Simulation summary

DFT-PBEsol run on tetragonal YScNb2Ge2 (No. 99), neutral H_i, 24-atom simulation cell, with respect to the elemental phases finished: energy of formation = -0.92 eV
rev-vdW-DF2 run on trigonal GaB3N3P (No. 156), (11-20) slab, 7.2-Å-thick slab finished: valence band maximum below the vacuum level = 4.90 eV
vdW-DF-cx run on tetragonal indium(III) phosphide (No. 136), (1 0 0) slab, 17.9-Å-thick slab finished: valence band maximum below the vacuum level = 5.33 eV; vs experimental value: InP (F-43m): ionisation energy = 5.65 eV ((100) face, cleaned and annealed surface, UV photoemission)
AM05 run on orthorhombic Zn4STe3 (No. 38), neutral V_S, 32-atom simulation cell, with respect to the elemental phases (remark: doubtful: it includes the strain energy of another functional's geometry) finished: energy of formation = 3.37 eV
DFT-HSE06 run on Ta2Pd (Fmmm), (110) surface, 13.8 Å film (remark: doubtful: it includes the strain energy of another functional's geometry) finished: specific surface energy = 2.58 J m⁻²
PET-OMat-S (machine-learned potential) run on hexagonal Hf3Rh2PdAl3 (No. 189) finished: average volume per atom = 17.2 Å3/atom
DFT (LDA) run on monoclinic Sc7GaN8 (No. 12), neutral H_i, 32-atom supercell finished: calculated gap between the highest occupied and lowest unoccupied levels = 0.000 eV
DFT-r2SCAN run on Zn2SiO4 (I-42d), V substituting for Si, 1 in 4 finished: substitution energy = 1.80 eV
DFT-r2SCAN run on monoclinic NbV3As4Te4 (No. 5) finished: mean separation ⟨d⟩ between niobium and its 9 closest neighbors = 2.812 Å, mean separation ⟨d⟩ between vanadium and its 9 closest neighbors = 2.779 Å
MACE-MPA-0 (machine-learned potential) run on monoclinic Ta2TiNb3Pt2 (No. 5) finished: S-wave velocity of the polycrystalline material = 2.586 km s⁻¹, Debye temperature from elastic constants = 335.0 K
DFT-HSE06 run on monoclinic gadolinium sesquichloride (No. 12), neutral Gd_i, 30-atom supercell (remark: doubtful: the run may have ended in a false, metastable or unconverged electronic or spin state) finished: calculated largest eigenvalue gap in the neighborhood of the Fermi level = 0.557 eV, total spin magnetic moment of the cell = 92 μB, maximum local spin moment = 7.112 μB; vs experimental value: undoped Gd2Cl3 (C2/m): band gap = 0.85 eV (electrical measurements)
DFT-HSE06 run on trigonal Si5C (No. 164), neutral V_C, 36-atom supercell finished: density of states within about 0.4 eV of the Fermi energy = 0.101 states/eV per atom
r2SCAN+rVV10 run on rhombohedral NiAgAl3 (No. 160) finished: density of states within about 0.4 eV of the Fermi energy = 0.472 states/eV per atom
PBEsol+DMFT run on tetragonal ScFe4Si2 (No. 136) finished: largest paramagnetic-state d-shell local moment at long times = 0.641 μB, largest instantaneous d-shell magnetic moment = 1.847 μB
DFT-HSE06 run on hexagonal Zr4SnC2Sb (No. 187), (11-20) slab, 6.7-Å-thick slab (remark: doubtful: it includes the strain energy of another functional's geometry) finished: specific surface energy = 1.89 J m⁻²
OFR2 run on tetragonal Hf2Al (No. 140) finished: density of states within about 0.2 eV of the Fermi energy = 1.022 states/eV per atom
MACE-MPA-0 (machine-learned potential) run on trigonal Nb3V2C2N3 (No. 156), neutral v_Nb (site 3 of 3), 40-atom simulation cell, with respect to the elemental phases finished: energy of formation = 2.70 eV
WC run on monoclinic Be2Zn3SSe4 (No. 8), (0 1 0) slab, 5.7-Å-thick slab finished: E_vac − E_CBM = 3.63 eV
PET-OMAD-S (machine-learned potential) run on orthorhombic Cu2BSe3 (No. 36), (1 0 0) slab, 16.4-Å-thick slab finished: specific surface energy = 0.37 J m⁻²
DFT-r2SCAN run on monoclinic Fe2Pd8Sb (No. 12), (1 1 0) slab, 7.6-Å-thick slab finished: work function φ = 4.43 eV
DFT-HSE06 run on monoclinic Y6GaTe5 (No. 12), Ti_Y (site 1 of 2), substitution level 1/18 finished: density of states within about 0.4 eV of the Fermi energy = 0.346 states/eV per atom, spin polarization near the Fermi level = -0.02 %, total spin magnetic moment of the cell = 1.78 μB, maximum local spin moment = 1.641 μB
PET-OMat-S (machine-learned potential) run on ZrFe4Al8 (I4/mmm), neutral Zr-on-Fe antisite, 26-atom cell, from the pure elements finished: energy of formation = 2.33 eV
PET-OMat-S (machine-learned potential) run on orthorhombic TiWCo4Ni2 (No. 25) finished: average volume per atom = 11.6 Å3/atom
DFT-PBEsol run on Ba4CaTe5, (11-20)-oriented slab, ~10 Å thick ({110} of the parent cubic lattice), outermost Ba replaced by Pb finished: mean nearest-neighbour (NN) spacing = 3.078 Å, thickness between the outermost atoms = 7.347 Å, nearest-neighbor distance between a substituted site and the rest of the film = 2.988 Å
PBEsol+DMFT run on tetragonal Mn2PtGe (No. 123), Si_Ge, substitution level 1/8 finished: largest paramagnetic-state d-shell local moment at long times = 3.462 μB, largest instantaneous d-shell magnetic moment = 3.638 μB
DFT-HSE06 run on wurtsalt ZnZrN2, (11-20) slab, 9.8-Å-thick slab finished: mean nearest-neighbour (NN) spacing = 1.974 Å, distance between the top and bottom atomic planes of the slab = 8.481 Å, min. internuclear distance = 1.847 Å
r2SCAN+SOC run on tetragonal HfZr4Zn (No. 123) (remark: doubtful: it includes the strain energy of another functional's geometry) finished: formation energy = -0.07 eV/atom
DFT-HSE06 run on hexagonal CaZnPb (No. 186), (10-10) slab, 12.2-Å-thick slab (remark: doubtful) finished: work function φ = 3.97 eV
MACE-MPA-0 (machine-learned potential) run on Zr3AlC2 MAX phase (No. 194), Ge_C, substitution level 1/12 finished: substitution energy = 2.45 eV
DFT-r2SCAN run on orthorhombic Zr2PtPdAl2 (No. 38) finished: density of states within about 0.4 eV of the Fermi energy = 0.588 states/eV per atom
DFT-r2SCAN run on rhombohedral W2Mo2Si6GeC9 (No. 160), intermediate pair configuration (remark: doubtful: the reference from which the result counts may be unsound) finished: defect pairing energy (negative when pairing is favourable) = -2.709 eV
DFT-HSE06 run on trigonal Ag3ZnAl6 (No. 164), neutral Ag_Zn, 40-atom simulation cell, with respect to the elemental phases (remark: doubtful: it includes the strain energy of another functional's geometry) finished: energy of formation = -0.18 eV